DFT results

Formula; Symmetry; Functional; Incompressibility [GPa]
monoclinic Y6GaTe3S2; C2/m; r2SCAN+rVV10; 73
monoclinic Mg3Ga2Se6; C2; r2SCAN+rVV10; 43